- CH2 adsorbed on Ru(0001) precovered with 6.9 CH3 per nm², 1.02 nm² cell: RPBE//rev-vdW-DF2 (remark: the same calculation in rev-vdW-DF2 missed its lab check on clean surfaces) formation energy (reference species: CH4(g), H2(g)) 1.71 eV, coverage-induced change in adsorption energy from the clean surface (positive if weaker) 0.77 eV
- gas-phase reaction Ru(chd)(CO)2 + cyclo[NHSiH2NHSiH2] → RuH(cyclo[NSiH2NHSiH2])(chd)(CO)2, second reactant: a molecular model of a silazane ring of two Si; surface modeled: silicon nitride; chd: 1,3-cyclohexadiene: PW6B95-D3(BJ)//ωB97X-D3(BJ) (remark: not checked against measurements; the pair has a much lower bound form, so the molecule may stay on the site instead; a structure keeps a stray imaginary mode; the path may end in a higher isomer of the product) enthalpy of reaction at 298 K 28.7 kJ mol⁻¹
- IrSi (Pnma, no. 62), randomly distributed substitutional Si on Ir sites, 12.0 per 100 lattice sites, or 24% of the Ir sites, atoms at rest, averaged over directions: PBEsol + Kubo-Greenwood (remark: not checked against measurements; the true value may be far higher, owing to localization; part may come from the host's own distortion; a cell changed shape, which a film might not allow) residual electrical resistivity 398 uOhm cm, specific residual resistivity of the defects ρ0/c 33 μΩ cm per % of sites
- gas-phase DI process e⁻ + AlH(NCO) → 2e⁻ + AlH⁺ + NCO: CCSD(T)//ωB97X-D3(BJ) (remark: not checked against measurements) thermochemical threshold Eth(0 K) 12.07 eV
- antipolar Hf0.5Zr0.5O2 (orthorhombic, Pbca, No. 61) with cation-site occupancies of 6.25% La and 3.12% Si and a compensating O-site vacancy fraction of 1.56%, stress-free, one quasi-random Zr15Hf14La2SiO63 cell: GGA-PBEsol (remark: not checked against measurements) energy referenced to the polar Pca21 structure -0.2 meV per formula unit
- α-quartz SiO2(0001) with 9.7 geminal silanols per nm², after adsorbing 5.6 HCl per nm², removal of one surface atom as SiCl4(g), 1.44 nm² cell: RPBE//r²SCAN+rVV10 (remark: not checked against measurements; an upper bound) ΔE_removal at the most favorable site found, with any ligands drawn from the surface 1.87 eV
- aqueous conversion of [Ba(OH)(H2O)7]⁺ (distorted dodecahedral, singlet) to [Ba(OH)(H2O)5]⁺ (octahedral, singlet), balanced by liquid water: r²SCAN-D4/SMD//B3LYP-D4 with no outer waters (remark: not checked against measurements) standard Gibbs energy difference (products − reactants) at 25 °C 12.7 kJ mol⁻¹
- clean (100)-oriented MgO surface, Si atom (bonded to 3 C and Cl) of intact adsorbed SiMe3Cl, coverage 0.71 per nm²: r²SCAN ΔSCF on r²SCAN+rVV10 geometries (remark: its lab check passed, but had no case like this; at best metastable, as a reacted form is lower) Si 2p3/2 core-level binding energy (CLBE, from the surface's pre-adsorption vacuum level, aligned to one measured peak) 106.46 eV
- clean TiN (100) facet, inhibitor layer of 1-octanethiol (bound by OctSH → C8H17S* + ½ H2), 1.78 nm² cell: rev-vdW-DF2//r²SCAN+rVV10 (remark: r2SCAN+rVV10 missed its lab check on layers' densities and losses) reaction energy per added molecule from 0 to 0.6 per nm² -1.69 eV, reaction energy per added molecule from 0.6 to 1.1 per nm² -1.84 eV, reaction energy per added molecule from 1.1 to 1.7 per nm² -1.77 eV, reaction energy per added molecule from 1.7 to 2.2 per nm² -1.49 eV, reaction energy per added molecule from 2.2 to 3.4 per nm² -1.77 eV, reaction energy per added molecule from 3.4 to 3.9 per nm² -1.02 eV
- bare Mo(110) vs. amorphous Si3N4, NH2 and NH densities 4.3 and 4.3 nm⁻², initial uptake of Mo(CO)6 after the inhibitor acetylacetone (enol) (100 Pa; a full layer wherever it stays), precursor at 10 Pa: transition-state theory on r²SCAN+rVV10 (no better than guessing on published processes) (remark: this method missed its lab check on sticking probabilities; first steps on ideal surfaces, not a film's selectivity; one patch of a glass that a learned potential made; the limits are for a further step that takes 1 s or no time; the slab has a lower form; this approach missed its lab check on selectivity; uptake on Mo(110) is rough) lower limit of log10 of the uptake-rate ratio Mo(110)/Si3N4 at 150 °C -14.0, lower limit of log10 of the uptake-rate ratio Mo(110)/Si3N4 at 250 °C -14.2, lower limit of log10 of the uptake-rate ratio Mo(110)/Si3N4 at 350 °C -12.6, upper limit of the common logarithm of the uptake rate on Mo(110) divided by that on Si3N4, 150 °C -5.9, upper limit of the common logarithm of the uptake rate on Mo(110) divided by that on Si3N4, 250 °C -5.4, upper limit of the common logarithm of the uptake rate on Mo(110) divided by that on Si3N4, 350 °C -5.1
- V_OH defect (one H inside an O vacancy) in a-In-Ga-Zn-O with In:Ga:Zn = 4:2:3, charge +1, with H bonded to In at 1.89 Å, In at 2.00 Å, and 2.77 Å from the nearest O: r2SCAN meta-GGA (remark: a learned potential made the glass; this method's wavenumbers just missed their lab check) highest harmonic wavenumber of H 1248 cm^-1, net atomic charge of H from Bader analysis -0.45 e
- H2S/a-Si2N2O (surface groups per nm²: 1.7 NH2, 3.4 OH, 3.4 NH), coverage 0.85 per nm², intact: r²SCAN+rVV10 (remark: one small patch, and a learned potential made the glass; the surface is metastable, as it has a lower form) surface deformation energy 0.04 eV, energy cost of distorting the adsorbate from its free geometry to its adsorbed geometry 0.01 eV, interaction term of the adsorption energy, with adsorbate and surface in their deformed geometries -0.46 eV, dispersion component of the adsorption energy from the nonlocal correlation functional -0.14 eV, change in zero-point energy upon adsorption 0.07 eV, highest harmonic vibrational frequency of the adsorbate 2628 cm^-1